Within PBEsol, the point defect Vac_Ta⁰ (5-fold site) in monoclinic scandium tantalum carbide (Sc2Ta3C4) (C2/m) (27-atom cell, from the pure elements) is found to have a formation energy E_f of 5.89 eV.
The point defect Vac_Cs⁰ in tetragonal Cs2IrClBr5 (I4mm) (36-atom cell, from the pure elements) was studied in optB86b-vdW (remark: doubtful: it includes the strain energy of another functional's geometry), where its formation energy E_f equals 4.99 eV.
The point defect Li_Hf⁰ in orthorhombic cesium lithium hafnium selenide (Cs2Li2HfSe4) (C222) (36-atom cell, from the pure elements) was studied in PBEsol, where its formation energy E_f equals 5.24 eV.
Within r2SCAN, the point defect Zn_Cd⁰ (next to 4 S) in triclinic Cd3Zn3S5Se (P1) (24-atom cell, from the pure elements) is found to have a formation energy E_f of -0.40 eV.
Within r²SCAN+rVV10, the point defect N_i⁰ in tetragonal nickel indium carbide (Ni6In2C) (P4/mmm) (36-atom cell, from the pure elements) (remark: doubtful: the cell's symmetry or starting geometry may have kept it from a lower structure) is found to have a formation energy E_f of 2.03 eV.
The point defect Vac_Zn⁰ (next to 4 Al and 8 Zn) in tetragonal Zn-Al compound Zn3Al (P4/mmm) (32-atom cell, Al-rich) was studied in PBEsol (remark: doubtful), where its formation energy E_f equals 0.42 eV.
Within r2SCAN, the point defect Vac_Ge⁰ in tetragonal calcium cobalt nickel germanide (CaCoNiGe2) (I-4m2) (25-atom cell, from the pure elements) is found to have a formation energy E_f of 2.71 eV.
Within PBEsol, a neutral Nb-on-V antisite in Ta2NbVN4 (Pmm2) (32-atom cell, from the pure elements) is found to have a formation energy E_f of -0.13 eV.
Within PBEsol, the point defect Vac_Ga⁰ in tetragonal silver gallium selenide (AgGa2Se4) (P-42m) (28-atom cell, from the pure elements) is found to have a formation energy E_f of 3.49 eV.
Within PBEsol, the point defect Bi_Ca⁰ (site 2 of 2) in tetragonal calcium bismuth antimonide (Ca8BiSb5) (I-4) (28-atom cell, from the pure elements) is found to have a formation energy E_f of 1.62 eV.
The point defect Fe_Ta⁰ in trigonal barium iron tantalum oxide (Ba3FeTa2O9) (P-3m1) (30-atom cell, from the pure elements) was studied in optB88-vdW (remark: doubtful: it includes the strain energy of another functional's geometry), where its formation energy E_f equals 5.73 eV.
Within WC, the point defect H_i⁰ in zircon-type ScAsO4 (36-atom cell, from the pure elements) (remark: doubtful: it includes the strain energy of another functional's geometry) is found to have a formation energy E_f of 0.59 eV.